Computed values

HSE06+D3 run on monoclinic CuO (space group C2/c) (remark: the highest of several in any direction) finished: LO phonon at Γ = 682 cm⁻¹